Computed values

## (10$\bar{1}$1) RbBS$_2$ surface (space group #167), 11.2 Å thin film
DFT-r2SCAN results
ionisation energy: 5.16 eV

## Ga3AlSeTe5 (space group Cm), (010) surface, 8.3 Å film
DFT-r2SCAN results
ionisation energy: 5.58 eV

## Na2CrF4 (space group P21/c), (010) surface, 9.4 Å film
SCAN+rVV10 results
ionisation energy: 2.96 eV

## BaFeO6I (space group P312), (11-20) surface, 5.2 Å film
r2SCAN+rVV10 results
remark: not the ground state
ionisation energy: 6.10 eV

## (001) CaMgS$_2$ surface (space group #63), 16.4 Å thin film
HISS results
ionisation energy: 6.09 eV

## (010) FrZnI$_3$ surface (space group #36), 14.7 Å thin film
DFT-PBEsol results
ionisation energy: 5.86 eV

## (100) Cs$_2$PtHgBr$_6$ surface (space group #139), 11.7 Å thin film
HSE12 results
ionisation energy: 6.66 eV

## BaBiBO4 (space group C2/m), (110) surface, 9.5 Å film
DFT-PBEsol results
ionisation energy: 5.26 eV

## SrHfP2 (space group R3m), (11-20) surface, 9.6 Å film
DFT-HSE06 results
ionisation energy: 3.56 eV

## InSe3 (space group P1), sheet, 1 layer
optB88-vdW results
remark: doubtful
ionisation energy: 5.07 eV

## (110) Ga$_2$NP surface (space group #26), 15.2 Å thin film
HISS results
ionisation energy: 5.95 eV

## CdHgTe2 (space group I-42d), (110) surface, 11.5 Å film
r2SCAN+D3(BJ)-ATM results
ionisation energy: 5.26 eV

## (010) Ag$_2$S$_3$ surface (space group #43), 12.3 Å thin film
r2SCAN+D3(BJ)-ATM results
ionisation energy: 5.46 eV

## Li5CuO4 (space group C2/m), (100) surface, 4.5 Å film
HSEsol results
ionisation energy: 6.61 eV

## (110) Rb$_3$TaSe$_2$Po$_2$ surface (space group #42), 8.5 Å thin film
DFT-PBEsol results
ionisation energy: 4.80 eV

## Ta2InSe2S2 (space group Imm2), (100) surface, 6.8 Å film
DFT-r2SCAN results
ionisation energy: 4.45 eV